cesium potassium silver antimonide Cs₃KAg₂Sb₂ (Pm) by LDA (remark: doubtful: it includes the strain energy of another functional's geometry) → mixing energy relative to K₂AgSb and Cs₂AgSb in the Cmcm structure 9.370 meV/atom